Task: estimate the r2SCAN meta-GGA result for YP₃O₉ (space group No. 20) (evaluated at temperature T = 300 K).
Answer: percent of heat-carrying phonon scattering due to four-phonon processes 16 and percentage contribution of tunneling to thermal conductivity 19

Q: What does r²SCAN+U give for Mn₃In₂O₈ (space group No. 2)?
A: The mean Bader atomic volume of manganese is 7.3 Å3, the mean Bader atomic volume of indium is 12.9 Å3 and the mean Bader atomic volume of oxygen is 12.6 Å3.

Task: estimate the DD-RSH-CAM result for Sb on Al's site in Al8SbAs7 (space group F-43m) (site 16e at 0.62 0.62 0.62) (remark: further charges may be stable).
Answer: zero-phonon line energy E_ZPL for capture of an electron by the defect with charge +2 1.10 eV, relaxation energy for electron capture in charge state +2 0.21 eV, mean energy of the phonons coupled to electron capture by a center of charge +2 31 meV, photoluminescence peak energy for radiative recombination of a conduction-band electron with the defect in charge state +2 0.88 eV and 300 K emission peak width (FWHM) for capture of a CBM electron by the +2 charge state 0.26 eV

Task: estimate the r2SCAN meta-GGA result for CaBiO₃ (space group No. 146).
Answer: per-axis rms displacement of Ca atoms from equilibrium at 298 K 0.083 Å, per-axis rms displacement of Bi atoms from equilibrium at 298 K 0.075 Å and per-axis rms displacement of O atoms from equilibrium at 298 K 0.093 Å